Calculated properties

Formula  Space group  Case  Functional  Remark  Result
InP (indium phosphide)  -  Se<sub>P</sub> defect, [defect] = 1×10²⁰ cm⁻³, q = +1, ignoring scattering from mobile carriers  HSE06 (partly with r2SCAN force constants) + T-matrix and Boltzmann transport  the same calculation in r2SCAN missed its lab check on dopants that give free carriers; the defect's scattering is probably a little low  mean phonon-defect scattering rate (0.5 THz) 0.013 ns⁻¹; mean phonon-defect scattering rate (1 THz) 0.38 ns⁻¹; mean phonon-defect scattering rate (1.5 THz) 8.4 ns⁻¹; mean phonon-defect scattering rate (2 THz) 27 ns⁻¹; mean phonon-defect scattering rate (3 THz) 7.0 ns⁻¹
GaSb (gallium antimonide)  -  F<sub>Sb</sub> defect, uncharged, F shifted off its lattice site, akin to an interstitial next to a vacancy, 1E20 defects per cm³  PBEsol (partly with r2SCAN force constants) + T-matrix and Boltzmann transport  the same calculation in r2SCAN missed its lab check; from a small supercell, whose images affect the defect strongly; the host's gap nearly or wholly closes in this functional; sensitive to a small gap between the defect's levels  mean phonon-defect scattering rate (0.5 THz) 0.57 ns⁻¹; mean phonon-defect scattering rate (1 THz) 19 ns⁻¹; mean phonon-defect scattering rate (1.5 THz) 73 ns⁻¹; mean phonon-defect scattering rate (2 THz) 100 ns⁻¹; mean phonon-defect scattering rate (3 THz) 100 ns⁻¹
alpha-alumina  R-3c, #167  Au<sub>Al</sub> defect, [defect] = 1×10²⁰ cm⁻³, q = +2, ignoring scattering from mobile carriers  HSE06 (partly with r2SCAN force constants) + T-matrix and Boltzmann transport  the same calculation in r2SCAN missed its lab check on dopants that give free carriers; the defect's scattering is probably a little low  mean phonon-defect scattering rate (2 THz) 4.7 ns⁻¹; mean phonon-defect scattering rate (3 THz) 42 ns⁻¹; mean phonon-defect scattering rate (4 THz) 290 ns⁻¹; mean phonon-defect scattering rate (6 THz) 210 ns⁻¹; mean phonon-defect scattering rate (8 THz) 150 ns⁻¹; mean phonon-defect scattering rate (12 THz) 160 ns⁻¹
ZnO (zinc oxide)  -  Ta<sub>Zn</sub> defect, [defect] = 1×10²⁰ cm⁻³, q = +3, ignoring scattering from mobile carriers  HSE06 (partly with r2SCAN force constants) + T-matrix and Boltzmann transport  the same calculation in r2SCAN missed its lab check on dopants that give free carriers; the defect's scattering is probably a little low  mean phonon-defect scattering rate (1.5 THz) 96 ns⁻¹; mean phonon-defect scattering rate (2 THz) 60 ns⁻¹; mean phonon-defect scattering rate (3 THz) 130 ns⁻¹; mean phonon-defect scattering rate (4 THz) 120 ns⁻¹
rutile tin dioxide  -  Fe<sub>Sn</sub> defect, q = +1, S = 3/2, without phonon–carrier scattering, n<sub>def</sub> = 1×10²⁰ cm⁻³  PBEsol (partly with r2SCAN force constants) + T-matrix and Boltzmann transport  the same calculation in r2SCAN missed its lab check on dopants that give free carriers; the defect's scattering is probably a little low; leaves out scattering by the defect's spin or reorientation; the change in the bonds probably reaches beyond the atoms calculated; sensitive to a small gap between the defect's levels  mean phonon-defect scattering rate (1.5 THz) 0.74 ns⁻¹; mean phonon-defect scattering rate (2 THz) 3.0 ns⁻¹; mean phonon-defect scattering rate (3 THz) 46 ns⁻¹; mean phonon-defect scattering rate (4 THz) 44 ns⁻¹; mean phonon-defect scattering rate (6 THz) 78 ns⁻¹; mean phonon-defect scattering rate (8 THz) 130 ns⁻¹
zinc-blende GaAs  F-43m  interstitial Mo, neutral, 1e20 defects/cm³  r2SCAN + T-matrix and Boltzmann transport  this method missed its lab check  mean phonon-defect scattering rate (0.5 THz) 0.057 ns⁻¹; mean phonon-defect scattering rate (1 THz) 1.4 ns⁻¹; mean phonon-defect scattering rate (1.5 THz) 19 ns⁻¹; mean phonon-defect scattering rate (2 THz) 130 ns⁻¹; mean phonon-defect scattering rate (3 THz) 100 ns⁻¹; mean phonon-defect scattering rate (4 THz) 96 ns⁻¹
Si (silicon)  -  Te<sub>Si</sub> defect, q = +1, 1 unpaired spin, defect density 1e20 cm⁻³, without phonon-carrier scattering  PBEsol (partly with r2SCAN force constants) + T-matrix and Boltzmann transport  the same calculation in r2SCAN missed its lab check on dopants that give free carriers; leaves out scattering by the defect's spin or reorientation; from a small supercell, whose images affect the defect strongly; sensitive to a small gap between the defect's levels  mean phonon-defect scattering rate (1 THz) 0.80 ns⁻¹; mean phonon-defect scattering rate (1.5 THz) 8.2 ns⁻¹; mean phonon-defect scattering rate (2 THz) 220 ns⁻¹; mean phonon-defect scattering rate (3 THz) 81 ns⁻¹; mean phonon-defect scattering rate (4 THz) 83 ns⁻¹; mean phonon-defect scattering rate (6 THz) 93 ns⁻¹
AlAs (aluminum arsenide)  -  Zn<sub>Al</sub> defect, [defect] = 1×10²⁰ cm⁻³, q = -1, ignoring scattering from mobile carriers  r2SCAN + T-matrix and Boltzmann transport  this method missed its lab check on dopants that give free carriers; the defect's scattering is probably a little low  mean phonon-defect scattering rate (0.5 THz) 0.0060 ns⁻¹; mean phonon-defect scattering rate (1 THz) 0.14 ns⁻¹; mean phonon-defect scattering rate (1.5 THz) 1.4 ns⁻¹; mean phonon-defect scattering rate (2 THz) 21 ns⁻¹; mean phonon-defect scattering rate (3 THz) 50 ns⁻¹; mean phonon-defect scattering rate (4 THz) 38 ns⁻¹
c-indium oxide  -  Cr<sub>In</sub> defect, C2-symmetric In site, charge +1, 2 unpaired electrons, no free-carrier scattering, 1e20 defects/cm³  HSE06 (partly with r2SCAN force constants) + T-matrix and Boltzmann transport  the same calculation in r2SCAN missed its lab check on dopants that give free carriers; the defect's scattering is probably a little low; leaves out scattering by the defect's spin or reorientation  mean phonon-defect scattering rate (0.5 THz) 0.012 ns⁻¹; mean phonon-defect scattering rate (1 THz) 0.21 ns⁻¹; mean phonon-defect scattering rate (1.5 THz) 1.1 ns⁻¹; mean phonon-defect scattering rate (2 THz) 3.8 ns⁻¹; mean phonon-defect scattering rate (3 THz) 32 ns⁻¹; mean phonon-defect scattering rate (4 THz) 57 ns⁻¹
zinc-blende silicon carbide  -  Cu<sub>C</sub> defect, 1E20 defects/cm3 of charge +3, Cu shifted off its lattice site (interstitial-like, adjacent vacancy), phonon scattering by carriers not included  HSE06 (partly with r2SCAN force constants) + T-matrix and Boltzmann transport  the same calculation in r2SCAN missed its lab check on dopants that give free carriers; the defect's scattering is probably a little low; from a small supercell, whose images affect the defect strongly  mean phonon-defect scattering rate (2 THz) 0.98 ns⁻¹; mean phonon-defect scattering rate (3 THz) 15 ns⁻¹; mean phonon-defect scattering rate (4 THz) 260 ns⁻¹; mean phonon-defect scattering rate (6 THz) 130 ns⁻¹; mean phonon-defect scattering rate (8 THz) 180 ns⁻¹; mean phonon-defect scattering rate (12 THz) 140 ns⁻¹
zinc-blende InAs  F-43m  C on In's site, charge +1, no free-carrier scattering, 1e20 defects/cm³  HSE06 (partly with r2SCAN force constants) + T-matrix and Boltzmann transport  the same calculation in r2SCAN missed its lab check on dopants that give free carriers; the defect's scattering is probably a little low; from a small supercell, whose images affect the defect strongly  mean phonon-defect scattering rate (0.5 THz) 0.089 ns⁻¹; mean phonon-defect scattering rate (1 THz) 2.7 ns⁻¹; mean phonon-defect scattering rate (1.5 THz) 31 ns⁻¹; mean phonon-defect scattering rate (2 THz) 67 ns⁻¹
ZnInGaO<sub>4</sub> (indium gallium zinc oxide)  R3m, #160  V_O, ordered structure, O site coordinated by 1 Ga and 3 Zn, neutral charge state, defect concentration 1×10²⁰ cm⁻³  r2SCAN + T-matrix and Boltzmann transport  this method missed its lab check; the real, disordered material conducts heat much less well; a lower structure may have been missed; this charge state may not be the stable one  mean phonon-defect scattering rate (0.5 THz) 0.051 ns⁻¹; mean phonon-defect scattering rate (1 THz) 0.89 ns⁻¹; mean phonon-defect scattering rate (1.5 THz) 6.7 ns⁻¹; mean phonon-defect scattering rate (2 THz) 68 ns⁻¹; mean phonon-defect scattering rate (3 THz) 67 ns⁻¹; mean phonon-defect scattering rate (4 THz) 76 ns⁻¹
zinc-blende GeSi  F-43m  Sb on Ge's site, ordered model, charge +1, no free-carrier scattering, 1e20 defects/cm³  PBEsol (partly with r2SCAN force constants) + T-matrix and Boltzmann transport  the same calculation in r2SCAN missed its lab check on dopants that give free carriers; the real, disordered material conducts heat much less well  mean phonon-defect scattering rate (0.5 THz) 0.0062 ns⁻¹; mean phonon-defect scattering rate (1 THz) 0.13 ns⁻¹; mean phonon-defect scattering rate (1.5 THz) 1.1 ns⁻¹; mean phonon-defect scattering rate (2 THz) 12 ns⁻¹; mean phonon-defect scattering rate (3 THz) 31 ns⁻¹; mean phonon-defect scattering rate (4 THz) 22 ns⁻¹
AlN (aluminum nitride)  -  Ni<sub>i</sub> defect, neutral, defect concentration 1 × 10²⁰ cm⁻³  PBEsol (partly with r2SCAN force constants) + T-matrix and Boltzmann transport  the same calculation in r2SCAN missed its lab check  mean phonon-defect scattering rate (2 THz) 1.1 ns⁻¹; mean phonon-defect scattering rate (3 THz) 10 ns⁻¹; mean phonon-defect scattering rate (4 THz) 130 ns⁻¹; mean phonon-defect scattering rate (6 THz) 77 ns⁻¹; mean phonon-defect scattering rate (8 THz) 100 ns⁻¹; mean phonon-defect scattering rate (12 THz) 95 ns⁻¹
MgO (magnesium oxide)  -  Sb<sub>Mg</sub> defect, [defect] = 1×10²⁰ cm⁻³, q = +1, ignoring scattering from mobile carriers  r2SCAN + T-matrix and Boltzmann transport  this method missed its lab check on dopants that give free carriers; the defect's scattering is probably a little low  mean phonon-defect scattering rate (2 THz) 1.9 ns⁻¹; mean phonon-defect scattering rate (3 THz) 20 ns⁻¹; mean phonon-defect scattering rate (4 THz) 310 ns⁻¹; mean phonon-defect scattering rate (6 THz) 150 ns⁻¹; mean phonon-defect scattering rate (8 THz) 140 ns⁻¹; mean phonon-defect scattering rate (12 THz) 190 ns⁻¹
C  Fd-3m  Mo on C's site, charge +1, 1 unpaired electron, no free-carrier scattering, 1e20 defects/cm³  r2SCAN + T-matrix and Boltzmann transport  this method missed its lab check on dopants that give free carriers; leaves out scattering by the defect's spin or reorientation; rough, as its electronic state depends on the k-points  mean phonon-defect scattering rate (4 THz) 720 ns⁻¹; mean phonon-defect scattering rate (6 THz) 420 ns⁻¹; mean phonon-defect scattering rate (8 THz) 63 ns⁻¹; mean phonon-defect scattering rate (12 THz) 150 ns⁻¹; mean phonon-defect scattering rate (16 THz) 210 ns⁻¹; mean phonon-defect scattering rate (24 THz) 140 ns⁻¹
beta-Ga2O3  C2/m  C on O's site, threefold (two tetrahedral Ga neighbors) O site, neutral, C relaxed off the site, 1e20 defects/cm³  PBEsol (partly with r2SCAN force constants) + T-matrix and Boltzmann transport  the same calculation in r2SCAN missed its lab check; the longest shear waves are probably too slow  mean phonon-defect scattering rate (1 THz) 0.26 ns⁻¹
wurtzite beryllium oxide  P6<sub>3</sub>mc, #186  P<sub>O</sub> defect, [defect] = 1×10²⁰ cm⁻³, q = -1, ignoring scattering from mobile carriers  PBEsol (partly with r2SCAN force constants) + T-matrix and Boltzmann transport  the same calculation in r2SCAN missed its lab check on dopants that give free carriers; the defect's scattering is probably a little low; the change in the bonds probably reaches beyond the atoms calculated  mean phonon-defect scattering rate (3 THz) 1.2 ns⁻¹; mean phonon-defect scattering rate (4 THz) 5.1 ns⁻¹; mean phonon-defect scattering rate (6 THz) 76 ns⁻¹; mean phonon-defect scattering rate (8 THz) 180 ns⁻¹; mean phonon-defect scattering rate (12 THz) 130 ns⁻¹; mean phonon-defect scattering rate (16 THz) 120 ns⁻¹
c-boron phosphide  -  Ge<sub>P</sub> defect, [defect] = 1×10²⁰ cm⁻³, q = -1, ignoring scattering from mobile carriers  PBEsol (partly with r2SCAN force constants) + T-matrix and Boltzmann transport  the same calculation in r2SCAN missed its lab check on dopants that give free carriers  mean phonon-defect scattering rate (1.5 THz) 0.081 ns⁻¹; mean phonon-defect scattering rate (2 THz) 0.29 ns⁻¹; mean phonon-defect scattering rate (3 THz) 2.3 ns⁻¹; mean phonon-defect scattering rate (4 THz) 16 ns⁻¹; mean phonon-defect scattering rate (6 THz) 180 ns⁻¹; mean phonon-defect scattering rate (8 THz) 82 ns⁻¹
Ge (germanium)  -  Hf<sub>Ge</sub> defect, uncharged, Hf shifted off its lattice site, akin to an interstitial next to a vacancy, 1E20 defects per cm³  r2SCAN + T-matrix and Boltzmann transport  this method missed its lab check; rough, as its electronic state depends on the k-points  mean phonon-defect scattering rate (0.5 THz) 0.77 ns⁻¹; mean phonon-defect scattering rate (1 THz) 55 ns⁻¹; mean phonon-defect scattering rate (1.5 THz) 150 ns⁻¹; mean phonon-defect scattering rate (2 THz) 96 ns⁻¹; mean phonon-defect scattering rate (3 THz) 150 ns⁻¹; mean phonon-defect scattering rate (4 THz) 170 ns⁻¹
c-boron nitride  -  S<sub>N</sub> defect, [defect] = 1×10²⁰ cm⁻³, q = +1, ignoring scattering from mobile carriers  r2SCAN + T-matrix and Boltzmann transport  this method missed its lab check on dopants that give free carriers; the defect's scattering is probably a little low  mean phonon-defect scattering rate (3 THz) 0.059 ns⁻¹; mean phonon-defect scattering rate (4 THz) 0.20 ns⁻¹; mean phonon-defect scattering rate (6 THz) 1.2 ns⁻¹; mean phonon-defect scattering rate (8 THz) 5.1 ns⁻¹; mean phonon-defect scattering rate (12 THz) 94 ns⁻¹; mean phonon-defect scattering rate (16 THz) 100 ns⁻¹
m-hafnium oxide  -  W<sub>Hf</sub> defect, [defect] = 1×10²⁰ cm⁻³, q = +2, ignoring scattering from mobile carriers  r2SCAN + T-matrix and Boltzmann transport  this method missed its lab check on dopants that give free carriers; the defect's scattering is probably a little low; the change in the bonds probably reaches beyond the atoms calculated; the host's anharmonic force constants fit less well than usual  mean phonon-defect scattering rate (1.5 THz) 0.90 ns⁻¹; mean phonon-defect scattering rate (2 THz) 3.6 ns⁻¹; mean phonon-defect scattering rate (3 THz) 23 ns⁻¹; mean phonon-defect scattering rate (4 THz) 38 ns⁻¹; mean phonon-defect scattering rate (6 THz) 55 ns⁻¹; mean phonon-defect scattering rate (8 THz) 75 ns⁻¹
zinc-blende AlP  F-43m  vacancy on P's site, charge +1, no free-carrier scattering, 1e20 defects/cm³  HSE06 (partly with r2SCAN force constants) + T-matrix and Boltzmann transport  the same calculation in r2SCAN missed its lab check on dopants that give free carriers; the defect's scattering is probably a little low; a lower structure may have been missed; this charge state may not be the stable one; rough, as an atom is too loosely held to be harmonic  mean phonon-defect scattering rate (1 THz) 2.2 ns⁻¹; mean phonon-defect scattering rate (1.5 THz) 67 ns⁻¹; mean phonon-defect scattering rate (2 THz) 300 ns⁻¹; mean phonon-defect scattering rate (3 THz) 42 ns⁻¹; mean phonon-defect scattering rate (4 THz) 85 ns⁻¹; mean phonon-defect scattering rate (6 THz) 130 ns⁻¹